MgHgS2 (R3m), (11-20) surface, 6.2 Å film | PET-OMat-S (machine-learned potential) | surface energy 0.4 J/m²
Y2C electride (R-3m), (11-20) surface, 9.0 Å film | r²SCAN (remark: doubtful: it includes the strain energy of another functional's geometry) | surface energy 1.4 J/m²
WMoN2 (P3m1), (11-20) surface, 4.4 Å film | GGA-PBEsol | surface energy 1.6 J/m²
(11-20) AlAsInP surface (R3m, rhombohedral), 4.1 Å thick film | DFT-LDA (remark: doubtful: it includes the strain energy of another functional's geometry) | surface energy 0.7 J/m²